Simulation summary

The reaction O-Sb(OEt)2* + H → O-Sb(OEt)(OCHMe)* + H2 (hydrogen abstraction by a radical; following O-H* + Sb(OEt)3 → O-Sb(OEt)2* + EtOH; the grafted Sb is bonded to one O of the surface) on α-cristobalite SiO2(101) with 4.9 single silanols per nm² (1.63 nm² cell) was studied in RPBE//r2SCAN+rVV10 (remark: not checked against measurements), where its transition-state energy relative to the adsorbed state equals -0.02 eV, its transition-state energy relative to the separated reactants equals 0.05 eV, its barrier for the back reaction of the adsorbed products equals 0.60 eV and its overall reaction barrier, maximum energy rise from any state to a subsequent state, including product desorption equals 0.07 eV. Within r2SCAN+rVV10, the reaction Si-H* + Mg(EtCp)2 → Si-Mg(EtCp)* + EtCpH (ligand exchange on a hydrogen-ended surface) on Si(100)-(2×1):H (one H per dimer atom) (lateral cell size 1.18 nm²) (remark: not checked against measurements) is found to have a transition-state energy above the adsorbed reactants of 1.31 eV, a transition-state energy relative to the separated reactants of 0.60 eV, a transition-state energy relative to the adsorbed products of 0.61 eV and an effective barrier with desorption included (largest climb from any state to a later one along the reaction path) of 1.31 eV. Within HSE06-D3(BJ)//r2SCAN+rVV10 with a ωB97M-V cluster correction, the etch step (*Ge)SiH2F → *GeH + SiHF(g) (SiHF leaving) on Ge(111):H (1 H per top Ge) (1.25 nm² slab model) (remark: r2SCAN+rVV10 missed its lab check on barriers; the products lie above the transition state; the saddle covers only part of the step) is found to have an activation energy of 2.23 eV and an effective barrier (largest energy rise from an earlier to a later state along the pathway, including desorption) of 2.42 eV. The reaction N-Si(NCO)3* + NH3 → N-Si(NCO)2(NH2)* + HNCO (co-reactant's ligand exchange; following N-H* + Si(NCO)4 → N-Si(NCO)3* + HNCO; the grafted Si is bonded to one NH of the surface) on β-Si3N4(0001) with respective NH2 and NH surface densities of 6.0 and 6.0 nm⁻² (lateral cell size 1.50 nm²) was studied in HSE06-D3(BJ)//r2SCAN+rVV10 (remark: r2SCAN+rVV10 missed its lab check on barriers; a higher saddle may lie on the way), where its transition-state energy above the adsorbed reactants equals 0.53 eV and its transition-state energy relative to the separated reactants equals 0.19 eV.